crystal & system & method & remark & result \\
\hline
beta-molybdenum disilicide & point defect Ag$_{\mathrm{i}}$ & HSE06 & - & r$_{min}$(Ag–Si), charge state q = +1 2.19 Å; r$_{min}$(Ag–Si), charge state q = -1 2.22 Å \\
AlN(10-10), with one NH2 on each top Al and one H on each top N, after replacing 1.1 NH2 per nm² by Cl & reaction NH2(surface) + 1/2 Cl2(g) → Cl(surface) + 1/2 N2(g) + H2(g), periodic surface cell, 0.93 nm² in area & r2SCAN+rVV10 & not checked against measurements & mean differential reaction energy over the range from zero to this coverage -1.01 eV \\